1. Pca2₁ Hf₀.₅Zr₀.₅O₂ with 6.25% Sn on the cation sites, 0% biaxially strained (001) film, disorder represented by a single Hf₁₅Zr₁₅Sn₂O₆₄ SQS, concerted polarization flip via Pbcm as the oxygens pass between cations from one side of their plane to the other: r²SCAN+rVV10 volume per cation site (at the transition state) 32.69 Å³, theoretical band gap (at the transition state) 4.4 eV
2. clean Ru(0001) surface, band of the umbrella of CH3 bonded to N (mixed with the antisymmetric deformation of CH3 bonded to Si; 2 modes per cell) at the reacting site after the step SiMe3* → SiMe2* + Me* (earlier: SiMe3(NMe2) dissociates at its bond to NMe2), lateral cell size 1.0 nm²: r²SCAN+rVV10 (remark: the product may have lower forms) share of the named motion in the band 63 %
3. AlTi₂C in P6₃/mmc, hexagonal, Re_Ti: PBEsol on r²SCAN geometries (remark: not checked against measurements) solution energy (against bulk Re and bulk Ti) 0.70 eV
4. additional Mn atom in F-doped silica glass (SiOF) with 7% F, Fermi level in the centre of the gap: HSE06 on r²SCAN geometries (remark: not checked against measurements; the glass is a bond-switching model; no lower charge was tried) most stable charge state 2 e
5. SiH₃CH₃* → CH₃* + SiH₃* on Si-terminated NiSi₂(111) with 15.6 preadsorbed Si atoms/nm², simulation cell of 1.15 nm² in the surface plane: rev-vdW-DF2 (remark: this method missed its lab check on clean surfaces' barriers) activation barrier from the adsorbed reactant 1.76 eV, energy of the transition state relative to the gas-phase reactant 1.52 eV
6. amorphous phase of Zn₂SiO₄, reaction Zn-O + H2 → Zn-H + H-O of one molecule with one Zn-O bond, one reaction site selected for a low transition state, bond length 3.36 Å, 3 O on the attacked Zn, 1 Si and 2 Zn on the leaving O, angles to that bond at O of 65°, 113° and 139°: r²SCAN+rVV10 (remark: not checked against measurements; a learned potential made the glass; other bonds change too; the search is unsure in glasses with a metal; counted from a lower form of the glass) energy of the molecule beside the bond before it reacts (relative to the free gas and the empty glass) -0.28 eV
7. clean Mo(110) surface, band of the skeletal bend at CH bonded to two C and three Mo (the 5th highest in wavenumber of 5 such; one mode per cell) at the reacting site after the step Pt(MeCp)Me3 → Pt(MeCp)Me2* + Me*, lateral cell size 1.1 nm²: r²SCAN+rVV10 (remark: other bonds also changed, which the equation doesn't show; the product may have lower forms) share of the named motion in the band 17 %
8. reaction HI* → H* + I* on Al-terminated γ-TiAl(110) precovered with 7.3 I per nm², simulation cell of 1.37 nm² in the surface plane: rev-vdW-DF2 (remark: this method missed its lab check on clean surfaces' barriers; the layer has a lower arrangement that the search missed; the surface itself rearranges; counts from the reactant's rearranged layer; the search may have missed a lower arrangement of the layer; may include a further rebuilding of the surface; the clean surface's value is doubtful) energy of the transition state less that on the clean surface, both relative to the gas 0.36 eV
9. hydroxyl-terminated α-Al₂O₃(0001) at a bridging OH coverage of 15.3 nm⁻², C atom (in C4H10O2Sb; bonded to 3 H and C; one of 2 alike) of the adsorbed product of the step O-H* + Sb(OEt)3 → O-Sb(OEt)2* + EtOH, coverage 0.73 × 10¹⁴ cm⁻²: HSE06 ΔSCF on r²SCAN+rVV10 geometries (remark: not checked against measurements; the product may have lower forms; less sure, as electrons probably drifted into a level that the hole pulls down) core-level C 1s binding-energy shift (relative to C bonded to 3 H and C in gaseous Sb(OEt)3) -1.16 eV
10. O2 adsorbed on bare amorphous HfO2, coverage 0.84 per nm², intact: r²SCAN+rVV10 (remark: one small patch, and a learned potential made the glass) net Bader charge on the adsorbate -0.01 e, vacuum level shift on adsorption -0.26 eV, magnitude of the adsorbate's Hirshfeld spin moment 1.91 μB
11. the gas-phase dissociative electron attachment e⁻ + BH2(NiPr2) → BH(NiPr2)⁻ + H: PBE0-D3(BJ)//ωB97X-D3(BJ) (remark: not checked against measurements) thermochemical threshold energy at 0 K 4.45 eV
12. quartz-type GeO₂, Ni_Ge: r2SCAN (remark: this charge state isn't settled) distance from the Ni atom to its nearest neighbour, O (charge +5) 1.80 Å, displacement of the Ni atom from the lattice site (charge +5) 1.81 Å, distance from the Ni atom to its nearest neighbour, O (charge +3) 1.71 Å, displacement of the Ni atom from the lattice site (charge +3) 0.48 Å, distance from the Ni atom to its nearest neighbour, O (charge 0) 1.79 Å, displacement of the Ni atom from the lattice site (charge 0) 0.01 Å
13. the second intermediate in the aqueous cleavage of the Ge-O bond of Ge(OGeH3)(OH)2-OGeH3 (a cluster model of GeO2) by acid hydrolysis with H3O⁺, 3 further explicit waters, etchant at 1 mol/L, associative path; at this point: adduct: ωB97M-V/SMD//B3LYP-D4 Ge-O Wiberg bond order (bond to the leaving group) 0.32, intrinsic atomic orbital charge on the central Ge 1.73 e, intrinsic atomic orbital charge on the leaving O -0.78 e
14. AlP (space group F-43m) doped with Si to 1.5×10²¹ cm⁻³ (6.25% substitution of P), neutral dopants arranged periodically, fixed undoped r2SCAN cell, without spin-orbit interaction: LAK on r²SCAN geometries (remark: not checked against measurements; its carriers are neither clearly free nor bound; the valence band edge is ill-defined) theoretical mean energy of the impurity band in the gap (above the valence band edge) 0.15 eV, theoretical bottom of the impurity band in the gap (above the valence band edge) -0.13 eV, theoretical top of the impurity band in the gap (above the valence band edge) 0.42 eV, filling of the impurity band in the gap 76 %, share on Si of the impurity band in the gap 24 %, share on Si's neighbors of the impurity band in the gap 18 %
15. amorphous In-Ga-Zn oxide (In:Ga:Zn = 5:1:3), metal atom (of those within 4 Å) whose 1s level changes most at interstitial H (charge +1): HSE06 on r²SCAN geometries (remark: such values missed their lab check, which had only other elements; a learned potential made the glass; some sites aren't minima in HSE06; some sites include a lasting rearrangement of the glass) size of the quadrupole coupling C_Q of ¹¹⁵In (mean over 14 sites where that is In) 233 MHz, size of the quadrupole coupling C_Q of ¹¹⁵In (lowest of 14 sites where that is In) 81 MHz, size of the quadrupole coupling C_Q of ¹¹⁵In (highest of 14 sites where that is In) 379 MHz, scatter (1σ) of the size of the quadrupole coupling C_Q of ¹¹⁵In (over 14 sites where that is In) 82 MHz, size of the quadrupole coupling C_Q of ¹¹⁵In (mean over the 9 sites where it's bonded to 5 O) 276 MHz, size of the quadrupole coupling C_Q of ¹¹⁵In (mean over the 5 sites where it's bonded to 6 O) 156 MHz
16. aqueous reaction Si(OH)₂F-NHSiH₃ + H₂PO₄⁻ (Si–N scission, SiN_x cluster model), 3 extra explicit H2O, [etchant] = 1 M, associative pathway: r²SCAN-D4/SMD//B3LYP-D4 (remark: this method missed its lab check; ωB97M-V's Si-N barriers are far below those from measured etch rates) Gibbs energy barrier at 25 °C (largest rise from the reactants or any minimum reached first) 33.0 kJ/mol, log10 of the Eyring rate per bond in s⁻¹ (25 °C, 1 mol/L of etchant) 7.0